DFT results

HCl/IrSi(011) (b < a < c setting, Si-terminated) with 10.2 P/nm² preadsorbed (slab cell with a surface area of 1.57 nm²) was studied in rev-vdW-DF2, where its Cl–H bond distance in the adsorbate equals 1.32 Å.
Within rev-vdW-DF2, HCl adsorbed on Al/Ni-terminated NiAl(110) precovered with 12.8 H per nm² (0.94 nm² cell) is found to have a Cl–H bond distance in the adsorbate of 1.31 Å.